Computed values

the scandium yttrium nitride Sc2YN3 (I4/mmm, No. 139) (+1.6% (001) biaxial strain) was studied in DFT-PBEsol, where its perpendicular strain ε⊥ along the (001) normal equals -0.746 %. Within DFT-PBEsol, HfWCoSi2 (I-4m2) (+1.5% biaxial strain in the (001) plane) is found to have a perpendicular strain ε⊥ along the (001) normal of -1.682 %. InGa3Se2S2 (P3m1) (+1.5% uniaxial strain along [1-100]) was studied in r2SCAN+D4, where its strain energy per atom equals 1.520 meV atom⁻¹ and its stress along the uniaxial loading direction (positive for tension) equals 1.327 GPa. Within PET-OMAD-S (machine-learned potential), the indium gallium zinc oxide InGaZnO4 (R3m, No. 160) (-1% (0001) biaxial strain) is found to have an average volume per atom of 11.6 Å³ per atom. HfTiSnSiO8 (I-4m2) (at 12 GPa) was studied in DFT-PBEsol, where its average volume per atom equals 10.8 Å³ per atom. Within DFT-PBE, intermetallic Hf5MnBi2 (I4/mcm, No. 140) is found to have a largest local magnetic moment (spin contribution) of 0.000 μB. the titanium bismuth iron oxide TiBiFe2O6 (R3, No. 146) ((0001) plane strained biaxially by +3%, remaining dimensions unchanged) was studied in DFT-PBEsol (remark: doubtful: the average over energy may be far from the value at the Fermi level itself, and can even change the other way), where its electronic density of states near the Fermi level (within about 0.2 eV) equals 0.790 states/eV per atom. the indium gallium aluminum nitride In2GaAl3N6 (P3m1, No. 156) (pressurized to 5 GPa) was studied in DFT-PBE (remark: doubtful), where its average high-frequency dielectric constant equals 5.903 and its mean long-wavelength refractive index equals 2.430. intermetallic PtCuSn2 (P-3m1, No. 164) (+0.8% (0001) biaxial strain) was studied in DFT-PBEsol (remark: doubtful), where its strain energy per atom equals 1.096 meV atom⁻¹. Within MACE-MPA-0 (machine-learned potential), the thallium niobium sulfide TlNbS3 (Pnma, No. 62) (remark: doubtful: it relaxed to a cell whose proportions differ from the given one's by over 8%) is found to have a frequency of the lowest Γ-point optical mode (negative values denote imaginary frequencies) of 24.61 cm-1. Within PET-MAD-S 1.6 (machine-learned potential), the lithium titanium fluoride Li2TiF6 (P42/mnm, No. 136) (-4.5% (001) biaxial strain) (remark: without LO-TO splitting) is found to have a highest optical phonon frequency at Γ of 713 cm-1. Within DFT-PBE, the gadolinium yttrium oxide GdYO2 (R3m, No. 160) is found to have a calculated bandgap of 0.00 eV. Within DFT-PBE, Mg3HgO4 (Cmmm) (-1.5% biaxial strain in the (100) plane) is found to have a calculated lowest direct bandgap of 1.102 eV. Within rSCAN, ordered Zr0.5Ti4.5Ge3 (Amm2, No. 38) is found to have a calculated bandgap of 0.00 eV. the indium silver oxide InAgO (C2/c, No. 15) was studied in DFT-r2SCAN, where its electronic density of states near the Fermi level (within about 0.4 eV) equals 0.220 states/eV per atom. ReSTe (P-3m1, No. 164) was studied in PBE+D3(BJ), where its calculated density equals 9.460 g/cm3, its mean nearest-neighbor separation equals 2.553 Å, its lattice parameter a equals 3.317 Å, its c lattice constant equals 25.50 Å and its mean bond length between the Re site and its 6 nearest neighbours equals 2.554 Å. Experimentally, ZnS (F-43m) has a band gap of 3.6 eV (sphalerite). Within GLLB-SC, zinc blende ZnS is found to have a calculated bandgap of 3.75 eV. Within DFT-PBE, a nanosheet of tin zirconium telluride SnZrTe4 is found to have a lattice parameter a of 3.986 Å, a cell length b of 7.248 Å, a mean nearest-neighbor separation of 2.923 Å, a thickness t measured between outermost atomic centres of 3.576 Å, a shortest bond length from Te to its first coordination sphere of 2.912 Å and a largest Te–ligand distance in the first coordination shell of 3.056 Å. Within MACE-MPA-0 (machine-learned potential), zinc blende GaSb (+1.5% (001) biaxial strain) is found to have a strain energy per atom of 2.629 meV atom⁻¹ and a ⟨σ∥⟩ (tension positive) of 0.934 GPa. Within DFT-r2SCAN, the potassium iron arsenide KFe2As2 (I4/mmm, No. 139) (uniaxial strain ε = +1% along [100]) is found to have a net magnetization of 0.45 μ_B/atom. the strontium lead scandium oxide SrPbSc4O8 (Amm2, No. 38) was studied in MACE-MPA-0 (machine-learned potential) (remark: without LO-TO splitting), where its highest optical phonon frequency at Γ equals 600 cm-1. the tantalum niobium carbide Ta2Nb4C3 (C2/m, No. 12) (C2/m atomic arrangement with 44% mixed pairs) was studied in DFT-PBE, where its average volume per atom equals 14.1 Å³ per atom. Within DFT-PBEsol, AuAg3In (R3m) is found to have an electronic density of states near the Fermi level (within about 0.2 eV) of 0.279 states/eV per atom. When V2O5 (orthorhombic, Pmmn) is measured, the density is 3.35 g/cm³. Within PBE+D3(BJ), the vanadium oxide V2O5 (C2/m, No. 12) is found to have a calculated density of 3.642 g/cm3, a mean nearest-neighbor separation of 1.804 Å, a lattice parameter a of 11.09 Å, a cell length b of 2.879 Å, a c lattice constant of 5.211 Å and a conventional unit cell angle β of 94.74 degrees.